Computed values

DFT (PBEsol) gives TaMoCr2C2 [#6] a formation energy per atom of -0.25 eV/atom.

SOGGA gives IrRe3 [#221] a speed of sound (longitudinal, polycrystalline) of 5.763 km s⁻¹, a polycrystalline transverse sound velocity of 3.252 km s⁻¹ and an elastic Debye temperature θD of 444.1 K.

DFT (r2SCAN) predicts that NaLiSc2S4 [#156] (-3% (0001) biaxial strain) has a CBM effective mass of 0.75 m_e.

SevenNet-0 (machine-learned potential) predicts that MnFe3S4 [P-42m] has a Hill-averaged shear modulus GH of 23.56 GPa, a Young's modulus E in the Hill approximation of 59.56 GPa, a Poisson's ratio (Voigt–Reuss–Hill average) of 0.264, a speed of sound (longitudinal, polycrystalline) of 4.183 km s⁻¹, a polycrystalline transverse sound velocity of 2.368 km s⁻¹ and an elastic Debye temperature θD of 302.9 K.